Simulation summary

Crystal	Space group	Method	Remark	Formation energy referenced to the I4mm phases of Hf2ZrCN2 and Hf2NbCN2 [meV per atom]
Hf4ZrNbC2N4	Amm2, no. 38	GGA-PBE	doubtful: it includes the strain energy of another functional's geometry	-0.316